niobium(IV) sulfide (space group Pa$\bar{3}$) / DFT-LDA / DOS within ~0.4 eV of E$_{F}$ 0.958 states/eV per atom / total energy with respect to the P63/mmc structure 410.4 meV per atom
Ge1 N4 O2 Sn1 Ti8 (space group Imm2), (001) in-plane biaxial strain of -2.4% / r²SCAN / DOS within ~0.4 eV of E$_{F}$ 0.479 states/eV per atom / average of the two in-plane principal stresses (tension taken as positive) -10.00 GPa
As1 S1 Sc4 Se1 Te1 (space group Imma), ordered Imma structure with 50% unlike-atom pairs / GGA-PBEsol / DOS within ~0.4 eV of E$_{F}$ 0.455 states/eV per atom / E − E(P2/m ordering) 0.550 meV per atom
CaCu3O4 (space group Pm-3n) / r²SCAN / DOS within ~0.4 eV of E$_{F}$ 0.393 states/eV per atom
B3 Cr5 (space group I4/mcm) / HSE / DOS within ~0.4 eV of E$_{F}$ 0.518 states/eV per atom
CuInSbSe4 (space group Imma) / r²SCAN / DOS within ~0.4 eV of E$_{F}$ 0.334 states/eV per atom / VRH shear modulus G 22.65 GPa / VRH Young's modulus 60.77 GPa / Poisson's ratio (Voigt–Reuss–Hill average) 0.341 / polycrystalline longitudinal elastic wave velocity v$_{l}$ 3.983 km s⁻¹ / S-wave velocity of the polycrystalline material 1.954 km s⁻¹
ordered Zr$_{0.5}$Ti$_{2.5}$N$_{4}$ (space group Cmmm), at the lattice parameters of ZrTi$_{5}$O$_{8}$ / r²SCAN / DOS within ~0.4 eV of E$_{F}$ 0.291 states/eV per atom
Ni8 Rh1 V2 (space group C2/m) / HSE / DOS within ~0.4 eV of E$_{F}$ 0.693 states/eV per atom
S1 Te3 V1 W1 (space group P3m1), ferromagnetic (0001) sheets with alternating magnetization / MGGAC / DOS within ~0.4 eV of E$_{F}$ 0.217 states/eV per atom / max. atomic spin moment m$_{s}$ 1.236 μB
As1 Se3 Sn2 Te1 (space group C2) / vdW-DF-C09 / DOS within ~0.4 eV of E$_{F}$ 0.338 states/eV per atom
Ag5 Ni3 Pt1 (space group Imm2), FM / r²SCAN / DOS within ~0.4 eV of E$_{F}$ 0.602 states/eV per atom / spin polarisation in the vicinity of the Fermi level -49.01 % / max. atomic spin moment m$_{s}$ 0.690 μB
PuGa3 (space group Pm-3m) / DFT-LDA / DOS within ~0.4 eV of E$_{F}$ 1.070 states/eV per atom / VRH shear modulus G 65.64 GPa / VRH Young's modulus 160.5 GPa / max. atomic spin moment m$_{s}$ 4.735 μB / Poisson's ratio (Voigt–Reuss–Hill average) 0.223 / polycrystalline longitudinal elastic wave velocity v$_{l}$ 4.175 km s⁻¹
Ca4 Cu5 In2 Zn1 (space group Amm2), at the lattice parameters of Ca$_{4}$ZnCu$_{5}$Al$_{2}$ / GGA-PBEsol / DOS within ~0.4 eV of E$_{F}$ 0.446 states/eV per atom
Ti3Ru2Ir (space group P4/mmm) / r²SCAN / DOS within ~0.4 eV of E$_{F}$ 0.718 states/eV per atom
C2 Ga1 W3 (space group P6$_{3}$/mmc), (0001) in-plane biaxial strain of -1.6% / SCAN / DOS within ~0.4 eV of E$_{F}$ 0.600 states/eV per atom
La3 Ni2 S6 (space group I4/mmm), (001) in-plane biaxial strain of +2.4% / HSE (remark: doubtful: this method may have relaxed the cell to another structure than the given one) / DOS within ~0.4 eV of E$_{F}$ 0.175 states/eV per atom
Au2 Cd1 Ge1 Te4 (space group Fmm2) / vdW-DF2 / DOS within ~0.4 eV of E$_{F}$ 0.242 states/eV per atom
Ge1 Pd1 Ti1 (space group Pnma), -1.5% equibiaxial strain in (100), other strain components zero / GGA-PBEsol / DOS within ~0.4 eV of E$_{F}$ 0.430 states/eV per atom / strain energy 9.441 meV per atom / average of the two in-plane principal stresses (tension taken as positive) -6.703 GPa
Ge1 Si6 Sn1 Sr4 Zn8 (space group I$\bar{4}$2m), at 5 GPa / MS-B86bl / DOS within ~0.4 eV of E$_{F}$ 0.167 states/eV per atom
Mo1 Se8 Ta2 W1 (space group P$\bar{6}$m2), under uniaxial strain of +1.6% in the [11$\bar{2}$0] direction / HSE06+D3(BJ) / DOS within ~0.4 eV of E$_{F}$ 0.271 states/eV per atom
Mo3 Se8 Ta1 (space group P$\bar{6}$m2), (0001) in-plane biaxial strain of +1.6% / rev-vdW-DF2 / DOS within ~0.4 eV of E$_{F}$ 0.215 states/eV per atom / strain energy 6.642 meV per atom / average of the two in-plane principal stresses (tension taken as positive) 3.218 GPa
In9 Ir2 Sr1 (space group P6/mmm), (11$\bar{2}$0) in-plane biaxial strain of +2.4% / SG4 / DOS within ~0.4 eV of E$_{F}$ 0.330 states/eV per atom
Cu2 Pb1 S4 Zn1 (space group Ama2) / DFT-LDA / DOS within ~0.4 eV of E$_{F}$ 0.436 states/eV per atom
Bi1 Ni9 O3 Sb2 (space group P$\bar{3}$m1), [0001], [1$\bar{1}$00] shear strain component = +3.6% / GGA-PBEsol / DOS within ~0.4 eV of E$_{F}$ 0.790 states/eV per atom
Fe1 Ga5 (space group I4/mcm) / HSE / DOS within ~0.4 eV of E$_{F}$ 0.333 states/eV per atom / spin polarisation in the vicinity of the Fermi level -32.37 % / max. atomic spin moment m$_{s}$ 2.714 μB
Sn4 Ti7 (space group R$\bar{3}$m) / r²SCAN / DOS within ~0.4 eV of E$_{F}$ 0.972 states/eV per atom
Cu2 Te3 V1 (space group P2$_{1}$/m) / rev-vdW-DF2 / DOS within ~0.4 eV of E$_{F}$ 0.530 states/eV per atom / spin polarisation in the vicinity of the Fermi level 70.12 % / max. atomic spin moment m$_{s}$ 1.386 μB
Al2 Ga1 Rh6 Zn3 (space group Cmmm) / HSE / DOS within ~0.4 eV of E$_{F}$ 0.222 states/eV per atom
Hf3 N6 Sb1 Ta2 (space group P3m1), at the lattice parameters of Hf$_{3}$Ta$_{2}$WN$_{6}$ / AM05 / DOS within ~0.4 eV of E$_{F}$ 0.247 states/eV per atom
C2 O6 P2 Te2 (space group C2/c), at 6 GPa / TASK / DOS within ~0.4 eV of E$_{F}$ 0.117 states/eV per atom
C1 P4 Si2 (space group Aea2), [010], [100] shear strain component = +5.4% / GGA-PBEsol / DOS within ~0.4 eV of E$_{F}$ 0.156 states/eV per atom / strain energy 1.035 meV per atom / shear stress σ$_{s}$ 0.311 GPa
Au2 V1 (space group Cmcm), +3.6% equibiaxial strain in (010), other strain components zero / GGA-PBEsol / DOS within ~0.4 eV of E$_{F}$ 0.960 states/eV per atom / max. atomic spin moment m$_{s}$ 2.049 μB / strain energy 46.77 meV per atom / average of the two in-plane principal stresses (tension taken as positive) 11.53 GPa